Computed values

With PW6B95-D3(BJ)//ωB97X-D3(BJ), we obtain for the AlH(CH₃)₂·CH₃CH(CH₃)OH reactant complex preceding gas-phase protolysis to AlH(CH₃CH(CH₃)O)(CH₃) + CH₄ (in the singlet electronic state) (remark: not checked against measurements) an enthalpy at 298 K relative to the separated reactants of -87.6 kJ/mol.
With r²SCAN on r²SCAN+rVV10 geometries, we obtain for a C atom (bonded to 2 H and 2 C) of intact adsorbed (2,4-dimethylpentadienyl)(ethylcyclopentadienyl)ruthenium on clean (110) surface of molybdenum (adsorption density 0.89 nm⁻²) (remark: partly dissociated, with a bond stretched by over 18%) an adsorbate's gain of Bader electrons with the core hole (which overstates the charge transfer) of 0.63.
With optB86b-vdW on r²SCAN geometries, we obtain for the point defect Ir_Si in rhodium silicide (RhSi) (space group Pnma, no. 62) (remark: not checked against measurements; may not be converged with the cell's size) a solution energy (against bulk Ir and bulk Si) of 3.58 eV.
Calculations on the point defect Fe_Hf in ordered Hf₀.₅Zr₀.₅O₂ (space group Pc, no. 7) (total magnetic moment 5 μB for q = +1 and 6 μB for q = 0) with r2SCAN (remark: the same atoms are lower as another defect; the spin is unsure; a lower electronic state was found; the host also self-traps holes; from an extrapolated curve; such barriers missed their lab check, and real ones can be far lower) yield a classical capture barrier from the configuration-coordinate curves (hole capture at charge 0) of 0.05 eV and a Marcus capture barrier (hole capture at charge 0) of 0.07 eV.
With HSE06 on r²SCAN geometries, we obtain for an O atom (bonded to 3 In and 1 Zn; to 3 In without the defect; 2.70 Å from the defect) at interstitial H (charge -1; as H on metal; nearest metals In at 2.0 Å, In at 2.1 Å, In at 2.8 Å, In at 3.0 Å and Zn at 3.0 Å) in amorphous In-Zn-O with In:Zn = 2:1 (remark: such values missed their lab check; a learned potential made the glass; usually not the lowest form at this charge; includes a lasting rearrangement of the glass) a quadrupole coupling C_Q of ¹⁷O of 2.07 MHz.
With optB88-vdW//rev-vdW-DF2, we obtain for the decomposition of surface-bound Al(C₂H₅)₂ to surface-bound Al(C₂H₅) and C₂H₅ on aluminum-terminated Ni₂Al₃(101̄1) (remark: this method puts whole depositions too far uphill) a reaction energy (each species adsorbed separately) of -0.69 eV.
With r²SCAN ΔSCF on r²SCAN+rVV10 geometries, we obtain for a surface O atom (bonded to Hf, and to W of the adsorbate; 1.1 Å below the adsorbate-free surface's top heavy atom) beside intact adsorbed WCl6 on amorphous HfO2 with 6.7 OH per nm² (coverage 0.84 per nm²) (remark: its lab check passed, but had no case like this; one small patch, and a learned potential made the glass; at best metastable, as a reacted form is lower; a bond of the surface opens) a core-level O 1s binding energy (from the vacuum level of the adsorbate-free surface, calibrated to one measured line) of 535.49 eV, a core-level O 1s binding-energy shift (relative to the substrate's own line) of 1.14 eV, an initial-state part of the O 1s shift (relative to the substrate's own line) of 1.60 eV and a final-state (screening) part of the O 1s shift (relative to the substrate's own line) of -0.46 eV.
Calculations on Ga on Al's site next to a vacancy of Al in α-Al2O3 (space group R-3c) (charge -2, spin 1/2, about C1 symmetry, nucleus: Al with 6 O at 1.90 to 1.94 Å, part of the defect, 3.79 Å from the atom with the most spin) with DD-PBE0 on HSE06 geometries (remark: the isotropic part lacks core polarization) yield an isotropic ²⁷Al hyperfine coupling a of -0.28 MHz and an axial ²⁷Al hyperfine coupling b (A∥ = a + 2b) of 0.35 MHz.
Calculations on monoclinic P21/c HfO₂ co-doped with Sr (6.25%) and Ta (12.5%) on the cation sublattice (zero pressure, one Hf₂₆Ta₄Sr₂O₆₄ SQS) with r²SCAN+rVV10 (remark: not checked against measurements) yield a mean optical permittivity of 4.65.
Calculations on Br incorporated on the As sublattice in cubic indium arsenide (space group F-43m) (charge state +2) with HSE06 (partly with r²SCAN force constants) + T-matrix (remark: not checked against measurements; the defect's scattering is probably a little low; a charged defect's resonance can depend on the cell's size) yield a lowest resonant phonon-scattering frequency (sharp or broad, from the scattering phase shifts) of 2.5 THz.
Calculations on a Zn atom (bonded to 4 O at 1.90 to 1.99 Å) (the lower in coupling of 2 such) in amorphous In-Zn-O with In:Zn = 1:2 (defect-free, melt-quenched sample 5) with LAK on r²SCAN geometries (remark: such values missed their lab check; a learned potential made the glass) yield a quadrupole coupling C_Q of ⁶⁷Zn of 13.4 MHz.
With harmonic transition-state theory on optB88-vdW//rev-vdW-DF2, we obtain for surface decomposition of SiBr₂CH₃* to SiBrCH₃* + Br* on the Si termination of Mo₅Si₃(110) (remark: the same calculation in rev-vdW-DF2 missed its lab check on barriers; the saddle is mainly another motion than the bond's breaking) a log10 of the forward rate constant in s⁻¹ (200 °C) of 10.7, a log10 of the forward rate constant in s⁻¹ (300 °C) of 11.1, a log10 of the forward rate constant in s⁻¹ (400 °C) of 11.3 and a log10 of the backward rate constant in s⁻¹ (300 °C, per site at unit coverages) of 2.4.
With a mean-field microkinetic model on RPBE//rev-vdW-DF2 (worse than guessing on published processes), we obtain for thermal ALD of CuAl on Al/Cu-terminated η2-CuAl(001) (axes b < c < a) from Cu(P(CH3)3)Cp, then Al(CH3CH(CH2)CH3)3 (doses: 10 Pa for 2 s then 100 Pa for 10 s, with 5 s purges) (remark: this model missed its lab check; the precursor already loosens a ligand as it lands; the model has no sink for the precursor's carbon, so any that stays limits growth; no growth of CuAl; that may be false, as this functional puts deposition too far uphill) a net Al growth per cycle (100 °C) of 0.00 atoms/nm², a net Cu growth per cycle (100 °C) of 0.012 atoms/nm², a net Al growth per cycle (200 °C) of -0.0062 atoms/nm² and a net Cu growth per cycle (200 °C) of 0.0063 atoms/nm².
Calculations on an In atom (bonded to 5 O at 2.07 to 2.19 Å) in amorphous phase of In-Ga-Zn-O with 1:2:1 cation stoichiometry (defect-free, melt-quenched sample 7) with LAK on r²SCAN geometries (remark: such values missed their lab check, which had only other elements; a learned potential made the glass; the sign means little, as η is near 1) yield a quadrupole coupling C_Q of ¹¹⁵In of -261 MHz.
With r²SCAN+rVV10, we obtain for an N atom (bonded to N, and to Co of the surface) of intact adsorbed N2 on bare Co(0001) (coverage 1.19 per nm²) a bond length N-N of 1.11 Å, a bond length N-Co (to the surface) of 1.84 Å and a height above the adsorbate-free surface's top heavy atom of 2.0 Å.
With r²SCAN+rVV10, we obtain for a loss peak (mostly the O-H stretch of hydrogen-bonded OH bonded to Si) in the infrared difference spectrum (after less before, reacting groups only, field normal to the surface, 20 cm-1 line width) of the step Y-O-H* + HfCl4 → Y-O-HfCl3* + HCl (earlier: YCp3 binds at O-H and loses Cp as CpH, then H2O replaces the grafted group's Cp with OH, releasing CpH (twice)) on Q³ α-cristobalite SiO₂(101) surface (4.9 SiOH nm⁻²) (1.6 nm² surface cell) (remark: not checked against measurements; one OH had gained or lost an atom beforehand, which the equation doesn't show; noisy force constants; the product may have lower forms) an infrared intensity lost (per cell, as that of one line of the same height) of 130 km/mol.
Calculations on a Ga atom (bonded to 4 O; 3.35 Å from the defect) at interstitial H (charge -1; as H on metal; nearest metals Ga at 1.6 Å, Zn at 2.3 Å, Zn at 2.4 Å, Ga at 2.7 Å and Zn at 3.1 Å) in amorphous In-Ga-Zn oxide (In:Ga:Zn = 1:3:2) with LAK on r²SCAN geometries (remark: such values missed their lab check; a learned potential made the glass; usually not the lowest form at this charge) yield a quadrupole coupling C_Q of ⁷¹Ga of -8.5 MHz.
With HSE06 on r²SCAN geometries, we obtain for a Zn atom (bonded to 3 O; to 4 O without the defect; 3.94 Å from the defect) at interstitial H (charge -1; as a hydroxyl; nearest metals Ga at 2.5 Å, Zn at 2.6 Å, Zn at 2.7 Å, Zn at 2.8 Å and Ga at 2.8 Å) in amorphous Ga-Zn-O with Ga:Zn = 1:2 (remark: such values missed their lab check; a learned potential made the glass; metals trap two of the electrons, and in HSE06 such forms are almost never as stable as charge +1) a quadrupole coupling C_Q of ⁶⁷Zn of 38.8 MHz.
With r2SCAN, we obtain for the P-4m2 phase of Si₃Ge with magnesium substituted for 2.08% of its silicon atoms (7.5×10²⁰ dopants per cm³) (ordered alloy host, neutral periodic dopants, site surrounded by 2 Si and 2 Ge, undoped r2SCAN lattice kept, Wyckoff site symmetry mm2, no SOC) (remark: not checked against measurements; its carriers are neither clearly free nor bound; the valence band edge is ill-defined) a calculated mean energy of the impurity band in the gap (above the valence band edge) of 0.09 eV, a calculated bottom of the impurity band in the gap (above the valence band edge) of -0.07 eV, a calculated top of the impurity band in the gap (above the valence band edge) of 0.27 eV, a filling of the impurity band in the gap of 24 %, a share on Mg of the impurity band in the gap of 4 % and a share on Mg's neighbors of the impurity band in the gap of 31 %.
With r²SCAN+rVV10, we obtain for a short-circuited SrIrO₃(001)/wurtzite GaN(0001)/SrIrO₃(001) capacitor with IrO₂-terminated electrodes (d = 8 cation planes, cubic perovskite SrIrO₃ strained onto the film lattice, single-domain state) (remark: not checked against measurements; an electrode reconstructed; an interface reacted) an out-of-plane zero-field polarization of the structure in the film's middle (counted from the layered hexagonal structure) of 133.3 μC/cm² and an out-of-plane strain in the film's middle (relative to the bulk at the same in-plane lattice) of -0.1 %.
With PBEsol on r²SCAN geometries, we obtain for In migration by the vacancy mechanism in Ta2N (space group P-31m) (on Ta's site, paired with a vacancy of Ta) (remark: not checked against measurements; activation energies built on it missed their lab check) a migration barrier (within the (001) plane) of 3.98 eV, a upper bound on the migration barrier (in all three dimensions) of 4.43 eV and a top of the highest hop in which the guest moves (above the lowest guest-vacancy pair) of 0.94 eV.
Calculations on a Zn atom (bonded to 4 O; 2.51 Å from the defect) at interstitial H (charge -1; as a hydroxyl; nearest metals Zn at 2.5 Å, Zn at 2.6 Å, In at 2.7 Å, In at 2.7 Å and In at 2.8 Å) in amorphous In-Zn-O with In:Zn = 5:1 with r2SCAN (remark: not checked against measurements; a learned potential made the glass; it may ionize in a larger cell; metals trap two of the electrons, and in HSE06 such forms are almost never as stable as charge +1; without the cell's charged background, about 0.2 eV higher per unit of positive charge; with the core hole its sign may differ) yield an initial-state Zn 1s binding-energy shift (relative to its element's mean in the defect-free film) of 0.07 eV and an initial-state Zn 1s binding-energy shift (relative to the same atom without the defect) of 0.07 eV.
Calculations on atomic N adsorbed on GaN(10-10), with one F on each top Ga and one H on each top N (1.01/nm² coverage) with r²SCAN+rVV10 (remark: at best metastable, as a reacted form is lower in r2SCAN+rVV10; a bond of the surface opens) yield a deformation energy of the surface of 2.46 eV, an interaction energy of the deformed adsorbate and surface of -3.49 eV, a nonlocal dispersion term of the adsorption energy of -0.11 eV, a zero-point energy change on adsorption of 0.10 eV and a highest harmonic wavenumber of the adsorbate of 1132 cm-1.
With r²SCAN molecular dynamics, we obtain for the recoil ejection of Zn from the surface of wurtzite ZnO(101̄0), initially bare, with O replaced by 2 Cl at 1.5 per nm² (Zn launched straight out along the surface normal, 2×Zn-O + 2×Zn-Cl bonds, 2.85 Å under the highest atom, A = 1.34 nm², T = 0 K) (remark: not checked against measurements) an outward kinetic energy left to the ZnCl once it has escaped (estimated after a recoil of 13.85 eV) of 2.73 eV.
With r²SCAN ΔSCF, we obtain for an In atom (with a share of the trapped electrons; neighbours O at 2.09, 2.11, 2.25 and 2.33 Å; nearest metal Ga at 2.63 Å; 2.56 Å from the defect) at interstitial H (charge -1; as a hydroxyl; nearest metals Ga at 2.4 Å, In at 2.6 Å, Ga at 2.6 Å, Ga at 2.9 Å and In at 3.2 Å) in amorphous In-Ga-O with In:Ga = 1:5 (remark: not checked against measurements; a learned potential made the glass; metals trap two of the electrons, and in HSE06 such forms are almost never as stable as charge +1; includes a lasting rearrangement of the glass; without the cell's charged background, about 0.2 eV higher per unit of positive charge) a core-level In 3d binding-energy shift (relative to its element's mean in the defect-free film) of -0.43 eV.
Calculations on the reaction Si-O + H2S → Si-SH + H-O of one molecule with one Si-O bond in porous carbon-doped oxide (SiCOH) with a methyl-to-silicon ratio of 2:3 (Si₂₇C₁₈O₄₅H₅₄ supercell) (local geometry of one 1.63 Å bond selected for low product-state energy: target Si linked to 3 O and 1 C, outgoing O to 2 Si with a bridging angle of 151°) with transition-state theory on r²SCAN+rVV10 (remark: not checked against measurements; the glass is a bond-switching model; rough, as the saddle's unstable mode wasn't resolved; no tunnelling or back reaction) yield a log10 of the prefactor in s⁻¹ (including the zero-point term, 25 °C) of 10.6, a log10 of the rate constant in s⁻¹ (once the molecule is beside the bond, 400 °C) of -3.6, a log10 of the rate per bond in s⁻¹ (in equilibrium with the gas at 1 bar, 400 °C) of -7.3, a log10 of the prefactor in s⁻¹ (including the zero-point term, 400 °C) of 10.6, a log10 of the rate constant in s⁻¹ (once the molecule is beside the bond, 900 °C) of 2.5 and a log10 of the rate per bond in s⁻¹ (in equilibrium with the gas at 1 bar, 900 °C) of -2.0.
Calculations on an O atom (bonded to 3 In and 1 Zn; 3.43 Å from the defect) at an O vacancy (charge +2; the missing O was bonded to 1 Ga and 2 Zn; nearest metals Zn at 2.0 Å, Ga at 2.4 Å, Zn at 2.7 Å, Zn at 2.8 Å and Ga at 3.3 Å) in amorphous phase of In-Ga-Zn-O with 2:1:3 cation stoichiometry with LAK on r²SCAN geometries (remark: such values missed their lab check; a learned potential made the glass; includes a lasting rearrangement of the glass) yield a quadrupole coupling C_Q of ¹⁷O of 3.98 MHz.
With ωB97X-D3(BJ), we obtain for gaseous Ta(CH3)Cl2I2 a dipole moment of 1.06 D.
Calculations on interstitial F (2.5 Å into the orthorhombic Hf0.5Zr0.5O2 from the electrode's outer plane that the polarization points towards; nearest its centre are F at 0.0 Å, Zr at 2.1 Å and Zr at 2.1 Å) in a stack of orthorhombic Hf0.5Zr0.5O2 between W(001) electrodes with 6.0 more O per nm² with PBEsol on r²SCAN geometries (remark: atoms' shifts narrowly missed their lab check; one small model of the interface; the stack has a lower, rebuilt form; includes a wider rearrangement of the stack) yield an initial-state W 4f binding-energy shift caused by the defect (one atom 3.3 Å from the defect's centre) of 0.12 eV, an initial-state O 1s binding-energy shift caused by the defect (one atom 3.6 Å from the defect's centre) of 0.01 eV and an initial-state O 1s binding-energy shift caused by the defect (one atom 3.8 Å from the defect's centre) of -0.31 eV.
Calculations on the P-4m2 phase of Si₃Ge with thallium substituted for 3.12% of its germanium atoms (3.8×10²⁰ dopants per cm³) (long-range-ordered alloy, regularly spaced neutral dopants, constrained to the pristine r2SCAN cell) with r2SCAN (remark: not checked against measurements) yield a mean linear lattice strain if the cell were freed of 0.135 %, a lattice strain along c if the cell were freed of 0.213 %, a lattice strain perpendicular to c if the cell were freed of 0.097 %, a linear lattice strain per dopant density of 3.59 Å³ and a calculated change in the band gap from the dopants' lattice strain alone of 0.003 eV.
With HSE06 ΔSCF on r²SCAN+rVV10 geometries, we obtain for a C atom (bonded to 3 F and C; one of 2 alike) of intact adsorbed hexafluoroacetylacetone (enol) on bare Ge(100) in the p(2×2) buckled-dimer reconstruction (adsorption density 0.78 nm⁻²) (remark: its lab check passed, but had no case like this; less sure, as electrons probably drifted into a level that the hole pulls down) a core-level C 1s binding energy (from the vacuum level of the adsorbate-free surface, calibrated to one measured line) of 296.73 eV.
With rev-vdW-DF2, we obtain for SiH₂CH₃ coadsorbed with a pre-existing acetylacetonate adlayer (2.6 acac per nm²) on a Co/Si-terminated CoSi(100) slab (1.56 nm² cell, acac: acetylacetonate) (remark: this method missed its lab check on clean surfaces) a formation energy (against CH4(g), SiH4(g) and H2(g)) of 0.21 eV.